Task: estimate the r2SCAN+rVV10 result for the neutral Rh_Ti defect in TiWRh3Co3 (P-4m2, tetragonal) (32-atom supercell, elemental reference states).
Answer: formation energy E_f 3.4 eV

Task: estimate the DFT-r2SCAN result for a neutral Si vacancy (site 3 of 9) in Ge7Si9 (Cm) (48-atom cell, Si-rich) (remark: doubtful).
Answer: formation energy E_f 3.5 eV

Task: estimate the PET-OMat-S (machine-learned potential) result for a neutral Al vacancy (next to 1 As and 3 P) in Al8P6AsSb (Amm2) (32-atom cell, from the pure elements).
Answer: formation energy E_f 4.4 eV

Q: What does r2SCAN+rVV10 give for the neutral Ga_Fe defect in Fe3GaSn2 (P6/mmm, hexagonal) (36-atom supercell, elemental reference states) (remark: doubtful: it includes the strain energy of another functional's geometry)?
A: The formation energy E_f is 1.0 eV.